Simulation summary

We ran PBEsol on HSE06 geometries on a F_O-Lu_Hf pair in monoclinic HfO2 (charge -1, spin 1/2, on the O site with 3 Hf at a mean 2.08 Å, about C1 symmetry, nucleus: Hf with 7 O at 2.05 to 2.24 Å, 3.38 Å from the atom with the most spin) (remark: hardly checked against measurements for such a metal; the orbital term is left out, and may be large; the isotropic part lacks core polarization) and found that its isotropic hyperfine coupling constant of ¹⁷⁷Hf is 16.5 MHz and its ¹⁷⁷Hf dipolar HFC A_dip (A∥ = A_iso + 2A_dip) is -1.17 MHz. When the reaction O-H* + Nb(NtBu)(NEt2)3 → O-Nb(NtBu)(NEt2)2* + HNEt2 (first ligand exchange) on α-cristobalite SiO2(101) with 4.9 single silanols per nm² (1.63 nm² cell) is calculated with r2SCAN+rVV10, the calculated thin-slab band gap including surface states before the reaction is 6.71 eV and the calculated E_gap (thin slab, incl. surface states, after reaction, any gas product removed) is 3.86 eV. We ran DFT (r2SCAN) on a Sn_Ga-Zn_Ga pair in InGaZnO4 [P2/m] (no cation disorder, net spin moment per supercell 1 μB in charge state +1 and 0 μB in charge state 0) (remark: one charge would lose its carrier to a band; depends on the cell's size; from an extrapolated curve; such barriers missed their lab check, and real ones can be far lower) and found that its electron capture barrier from Marcus theory (initial charge state +1) is 1.98 eV and its ΔEb for h⁺ capture (Marcus), initial charge state 0 is 0.14 eV. When the reaction Si2H5* → SiH(SiH3)* + H* (decomposition of an adsorbed fragment; the group's H moves to a surface Ge atom that is two bonds from its site, and its Si atom bonds to a surface Ge atom that is two bonds from its site) at the two atoms of one dimer (Ge-Si2H5 and Ge-H) on Ge monolayer on Si(001)-(2×1), bare except at the reaction site (surface supercell of 2.36 nm²) is calculated with r2SCAN+rVV10 (remark: not checked against measurements; the reference surface relaxed to a lower form), the ΔEr (product at best site found) is -0.21 eV. When a B_Si-Mg_Si pair in 4H-SiC [P63mc] (4H polytype, charge 0, spin 3/2, on the quasi-cubic site of Si and the quasi-cubic site of Si, about C1 symmetry, nucleus: C with 3 Si at 1.85 to 1.87 Å and 1 Mg at 2.12 Å, 3.52 Å from the atom with the most spin, mean of 2 alike) is calculated with hybrid DFT (HSE06) (remark: the ground state is unsure), the A_iso(¹³C) is 13.6 MHz, the axial component b of the carbon-13 hyperfine tensor (A∥ = a + 2b) is 14.2 MHz, the atomic spin population (Voronoi partitioning) is 0.459 electrons, the s-orbital spin population in the atom's PAW sphere is 0.014 electrons and the p-orbital spin population in the atom's PAW sphere is 0.251 electrons. We ran DFT-PBEsol on polar orthorhombic (Pca21) Hf0.5Zr0.5O2 with Sr on 6.25% of the cation sites and W on 6.25% of the cation sites (stress-free, one quasi-random Hf14Zr14Sr2W2O64 cell, single domain, axis 1 the long one and 3 along the polarization as counted from fluorite) (remark: not checked against measurements) and found that its C11 is 319 GPa, its C22 is 355 GPa, its C33 is 345 GPa, its C23 is 122 GPa, its C13 is 104 GPa and its C12 is 128 GPa. When an O atom (bonded to 2 In and 2 Zn; 3.87 Å from the defect) at an O vacancy (charge +2; the missing O was bonded to 3 In and 1 Zn; nearest metals Zn at 2.4 Å, In at 2.4 Å, In at 2.5 Å, In at 2.7 Å and In at 2.9 Å) in a-In–Ga–Zn–O with cation ratio In:Ga:Zn = 1:3:6 is calculated with DFT (r2SCAN) (remark: such values missed their lab check; a learned potential made the glass; includes a lasting rearrangement of the glass), the ¹⁷O QCC (C_Q) is -2.95 MHz and the electric-field-gradient (EFG) asymmetry η is 0.77. We ran DFT (r2SCAN) on an O atom (bonded to 3 In and 1 Zn; to 4 In without the defect; 3.36 Å from the defect) at interstitial H (charge -1; as a hydroxyl; nearest metals In at 2.6 Å, In at 2.7 Å, In at 2.7 Å, In at 3.0 Å and In at 3.1 Å) in a-InZnO (In:Zn = 5:1) (remark: not checked against measurements; a learned potential made the glass; it may ionize in a larger cell; metals trap two of the electrons, and in HSE06 such forms are almost never as stable as charge +1; includes a lasting rearrangement of the glass; without the cell's charged background, about 0.2 eV higher per unit of positive charge; with the core hole its sign may differ) and found that its O 1s binding energy shift in the initial-state approximation, relative to the O mean in the pristine film is 0.30 eV and its initial-state oxygen 1s core-electron binding energy minus that of the same atom without the defect is 0.41 eV. When Ta on Zr's site next to interstitial H in monoclinic ZrO2 [P21/c] (charge +1, spin 1/2, about C1 symmetry, nucleus: Zr with 7 O at 2.05 to 2.28 Å, 3.43 Å from the atom with the most spin) is calculated with hybrid DFT (HSE06) (remark: hardly checked against measurements for such a metal; this charge is never the stable one; the isotropic part is numerically unsure by about 3 MHz; the isotropic part lacks core polarization), the ⁹¹Zr principal hyperfine coupling constant of smallest magnitude is -3.84 MHz, the ⁹¹Zr principal hyperfine coupling constant of intermediate magnitude is -4.44 MHz and the A(⁹¹Zr) principal value (largest in magnitude) is -5.07 MHz. We ran HISS on a Ga dangling bond (backed by three N) with Zn in place of the Ga near the interface of Al2SiO5 on GaN(0001) (d = 0.8 Å into GaN, interface 1: Ga-polar GaN(0001)/Al2SiO5) (remark: one site in one model; a hybrid's energy for a metal is a doubtful reference; not checked against measurements) and found that its passivation reaction energy (negative if exothermic) exchanging atoms with hcp Zn and α-Ga (Fermi level at mid-gap of GaN) is 0.52 eV. We ran ωB97X-D3(BJ) on the SiH2(OCH3)2 + BH3 → SiH3OCH3 + BH2OCH3 ligand-exchange transition state in the gas phase (on the singlet surface) and found that its bond-breaking Si···O distance is 2.17 Å, its Mayer bond order for the Si-O bond being cleaved is 0.34, its bond-breaking B···H distance is 1.42 Å, its Mayer bond order for the B-H bond being cleaved is 0.40, its length of the forming Si–H bond is 1.58 Å and its Mayer bond order (MBO) of the Si–H bond being formed is 0.56. We ran harmonic transition-state theory on RPBE//rev-vdW-DF2 on the reaction Ru(acac)2(CO)2* → Ru(acac)2(CO)* + CO* on Al-terminated RuAl(100) precovered with 4.3 C2H5 per nm² (1.61 nm² cell, acac: acetylacetonate) (remark: may be too fast, as any rise to the separated fragments isn't counted; the reactant is unbound in this method, so this means little) and found that its log10 kf(200 °C) in s⁻¹ is -11.4, its log10 kf(300 °C) in s⁻¹ is -7.2 and its log10 kf(400 °C) in s⁻¹ is -4.3. We ran LAK on r2SCAN geometries on a Zn atom (bonded to 4 O; 3.86 Å from the defect) at an O vacancy holding two H (charge +2; as one H on metal and a hydroxyl; the missing O was bonded to 4 Zn; nearest metals Zn at 1.9 Å, Zn at 1.9 Å, Zn at 2.3 Å, Zn at 2.9 Å and Zn at 3.1 Å) in amorphous Ga-Zn oxide (Ga:Zn = 1:5) (remark: such values missed their lab check; a learned potential made the glass) and found that its ⁶⁷Zn quadrupole coupling C_Q (eQV_zz/h) is 21.0 MHz. When Ni(dmap)2 adsorbed on Al/Ni-terminated NiAl(110) precovered with 11.0 H per nm² (1.64 nm² cell, dmap: 1-dimethylamino-2-propoxide) is calculated with rev-vdW-DF2 (remark: this method missed its lab check on clean surfaces), the Ead (negative = bound) is -1.96 eV and the E_ads − E_ads(clean surface), positive if weaker is 0.07 eV. We ran finite-field PBEsol on those unreacted Si-H bonds that were held in place (4 per cell) around the step Si-H* + Hf(NEtMe)4 → Si-Hf(NEtMe)3* + HNEtMe on H-terminated Si(111) (one H per surface Si atom) (simulation cell of 1.2 nm²) (remark: not checked against measurements; each bond is taken as a local mode) and found that its total infrared stretching intensity before the reaction step, polarised perpendicular to the surface is 46 km/mol. We ran r2SCAN+rVV10//rev-vdW-DF2 on Rh(EtCp)(chd) adsorbed on Rh(111) precovered with 1.3 (EtCp) per nm² (1.57 nm² cell, chd: 1,3-cyclohexadiene) (remark: the same calculation in rev-vdW-DF2 missed its lab check on clean surfaces; the slab's lower magnetic state isn't used) and found that its Ead (negative = bound) is -1.55 eV and its E_ads − E_ads(clean surface), positive if weaker is 0.36 eV. We ran harmonic transition-state theory on r2SCAN+rVV10//rev-vdW-DF2 on the reaction Ir(C2H4)2(acac)* → Ir(C2H4)(acac)* + C2H4* on Ir(111) precovered with 5.0 C2H5 per nm² (1.61 nm² cell, acac: acetylacetonate) (remark: the same calculation in rev-vdW-DF2 missed its lab check on clean surfaces' barriers; DFT didn't follow the whole path; may be too fast, as any rise to the separated fragments isn't counted) and found that its log10 kf(200 °C) in s⁻¹ is -4.4, its log10 kf(300 °C) in s⁻¹ is -1.2 and its log10 kf(400 °C) in s⁻¹ is 1.0. We ran optB88-vdW on rev-vdW-DF2 geometries on an ordered monolayer of the carboxylic acid C7H6O2 (R-COOH → RCOO* + ½ H2, R = phenyl) on bare (111)-oriented aluminum surface (4.15 molecules/nm², 2 per cell) (remark: not checked against measurements; a thicker slab binds a little more weakly) and found that its average reaction energy per adsorbate (uncoated surface and gas as reference, negative = favourable) is -2.40 eV. When a metal with a share of the trapped electrons at interstitial H (charge -1; with two electrons trapped on metals) in a-InGaO (In:Ga = 3:1) is calculated with HSE06 ΔSCF on r2SCAN geometries (remark: not checked against measurements; a learned potential made the glass; without the cell's charged background, about 0.2 eV higher per unit of positive charge; most sites may ionize in a larger cell; some sites aren't minima in HSE06; most sites include a lasting rearrangement of the glass; most sites are probably less stable than at charge +1), the average In 3d chemical shift at 48 indium sites from the mean indium binding energy in the defect-free film is -0.48 eV, the min. ΔBE(In 3d) (48 In sites, vs. mean In BE of the defect-free film) is -1.05 eV, the In 3d binding energy minus its mean over In atoms in the defect-free film, highest of 48 sites where the atom in question is In is 0.11 eV, the ΔEB(In 3d) relative to the In average in the defect-free film (mean of the 11 sites coordinated to 3 O) is -0.35 eV, the ΔEB(In 3d) relative to the In average in the defect-free film (mean of the 24 sites coordinated to 4 O) is -0.46 eV and the ΔEB(In 3d) relative to the In average in the defect-free film (mean of the 13 sites coordinated to 5 O) is -0.62 eV. We ran DFT (r2SCAN) on Cd-substituted AlSb (F-43m, 1.56% Cd occupancy on the Al site, 2.7×10²⁰ cm⁻³) (periodically arranged neutral impurities, cell dimensions from r2SCAN+rVV10 for the undoped crystal, no spin-orbit interaction) (remark: not checked against measurements) and found that its calculated bandgap of the undoped material is 1.469 eV. When CH3I* on tetragonal MoSi2(110) (Mo/Si termination) is calculated with detailed balance with unit sticking on r2SCAN+rVV10//rev-vdW-DF2 (remark: the same calculation in rev-vdW-DF2 missed its lab check on binding energies), the log10(k_des/s⁻¹) at 200 °C is 4.6, the log10(k_des/s⁻¹) at 300 °C is 6.4 and the log10(k_des/s⁻¹) at 400 °C is 7.6. We ran hybrid DFT (HSE06) on Cl on O's site next to Ge on Al's site in α-Al2O3 [R-3c] (in its lowest form at each charge) (remark: the supercell may bias an open shell's anisotropy; not checked against measurements) and found that its lowest principal value of the elastic dipole tensor for q = -1, EF = E_VBM (positive = expansive) is 26.5 eV, its intermediate principal double-force moment of the defect (elastic dipole, positive = expansive), charge -1, Fermi level at the top of the valence band is 44.8 eV and its maximum eigenvalue of the elastic dipole tensor Pij for q = -1 and EF = E_VBM (positive = expansive) is 52.1 eV. When the dissociation of an isolated VCl3(NiPr2) molecule into VCl2(NiPr2) and Cl⁻ upon capture of a free electron is calculated with PBE0-D3(BJ)//ωB97X-D3(BJ) (remark: not checked against measurements), the 0 K thermochemical threshold energy is -0.24 eV. We ran hybrid DFT (HSE06) on an Al_Y-Zr_Y pair in cubic Y2O3 [Ia-3] (charge 0, spin 1/2, on the Y site with 6 O at a mean 2.28 Å and the Y site with 6 O at a mean 2.28 Å, about C1 symmetry, nucleus: Y with 6 O at 2.24 to 2.39 Å, 3.84 Å from the atom with the most spin) and found that its atomic spin population (Voronoi partitioning) is 0.114 electrons, its s-orbital spin population in the atom's PAW sphere is 0.004 electrons, its p-orbital spin population in the atom's PAW sphere is 0.016 electrons, its integrated d spin density inside the atomic PAW sphere is 0.051 electrons and its f-orbital spin population in the atom's PAW sphere is 0.004 electrons.